Computed values

r²SCAN+D3(BJ)+SOC run on lanthanum rhodium silicide LaRhSi [P2_13] finished: density of states within about 0.4 eV of the Fermi energy = 0.405 states/eV per atom